{"compound": "non-crystalline 52.7Ta2O5–47.3ZrO2 (mol%)", "method": "r2SCAN+rVV10", "remark": "a learned potential made the glass", "density [g/cm3]": 7.029, "Young modulus [GPa]": 113.186, "average cation coordination number": 5.943, "mean bond length ⟨d⟩ [Å]": 2.019, "ΔEf [eV atom⁻¹]": -3.203}
{"compound": "non-crystalline 29TiO2–71TeO2 (mol%)", "method": "r2SCAN+rVV10", "remark": "a learned potential made the glass", "density [g/cm3]": 5.12}
{"compound": "non-crystalline 48.3ZnO–36.8SnO2–14.9In2O3 (mol%)", "method": "r2SCAN+rVV10", "remark": "a learned potential made the glass", "density [g/cm3]": 6.350, "Young modulus [GPa]": 105.690, "average cation coordination number": 5.169, "mean bond length ⟨d⟩ [Å]": 2.069, "ΔEf [eV atom⁻¹]": -1.694}
{"compound": "non-crystalline As40Te50Se10", "method": "r2SCAN+rVV10", "remark": "a learned potential made the glass", "density [g/cm3]": 5.26}